Calculated properties

formula	system	theory	remark	result
Al at the Σ5 (310)[001] symmetric tilt grain boundary in fcc Rh	one solute atom per 0.91 nm²	DFT-PBEsol	only its sign in r2SCAN was checked against measurements	Rice-Wang change in work of separation per solute atom, solute left in its as-cleaved position (negative if embrittling) 0.07 eV
Ti at the Σ9 (221)[1-10] symmetric tilt grain boundary in bcc Mo	one solute atom per 0.89 nm²	DFT-PBEsol	only its sign in r2SCAN was checked against measurements	solute-induced change in the work of separation per solute atom in the Rice-Wang model, lowest-energy site on either fracture surface (negative = embrittling) 0.03 eV
Zr at the Σ5 (001) twist grain boundary in fcc Cu	one solute atom per 0.64 nm²	DFT-PBEsol	only its sign in r2SCAN was checked against measurements	solute-induced change in the work of separation per solute atom in the Rice-Wang model, lowest-energy site on either fracture surface (negative = embrittling) 0.47 eV
Sn substituting for Ni at the Σ5 (310)[001] symmetric tilt grain boundary in CsCl-type NiAl	one solute atom per 0.78 nm²	DFT (r2SCAN)	not checked against measurements; the host has moments that may be an artifact	solute-induced change in the work of separation per solute atom in the Rice-Wang model, lowest-energy site on either fracture surface (negative = embrittling) -2.93 eV; ΔW_sep (solute at its lowest-energy fracture-surface site) -0.60 J/m²; ΔE_seg,surf vs substitutional site in bulk NiAl, most stable site on either fracture surface, negative if bound -4.75 eV
fcc Ir symmetric tilt Σ5 (210)/[001] GB with Mo solute	one solute atom per 0.83 nm²	RPBE	only its sign in r2SCAN was checked against measurements; the fracture surfaces are metastable	solute-induced change in the work of separation per solute atom in the Rice-Wang model, lowest-energy site on either fracture surface (negative = embrittling) -0.10 eV
phosphorus impurity at the (10-11)[1-210] symmetric tilt boundary in hexagonal close-packed ruthenium	one solute atom per 0.66 nm²	DFT (r2SCAN)	only its sign was checked against measurements	solute-induced change in the work of separation per solute atom in the Rice-Wang model, lowest-energy site on either fracture surface (negative = embrittling) -2.22 eV; ΔW_sep (solute at its lowest-energy fracture-surface site) -0.54 J/m²